Simulation summary

Q: What does rev-vdW-DF2 give for TiSSe (space group P-6m2) (P-6m2 order with 50% unlike pairs)?
A: The energy relative to the P-6m2 order with 0% unlike pairs is -9.146 meV/atom.

Q: What does GFN1-xTB (tight binding) give for WSSe (space group P-6m2, hexagonal) (P-6m2-ordered, unlike-pair fraction 7%)?
A: The energy relative to the P-6m2 order with 0% unlike pairs is 4.911 meV/atom.

Q: What does LDA give for MoSeTe (space group P3m1, trigonal) (remark: doubtful: it includes the strain energy of another functional's geometry)?
A: The energy relative to the P-6m2 order with 0% unlike pairs is -2.394 meV/atom.